Simulation summary

formula & symmetry & method & atomic volume [Å^3/atom] \\
\hline
monoclinic Rb2Sn3Cl8 & C2/m, monoclinic & r²SCAN+rVV10 & 33 \\